Simulation summary

Zn3SnSi2O8 (C2/m) by SevenNet-l3i5 (machine-learned potential) => enthalpy of formation -1.8 eV/atom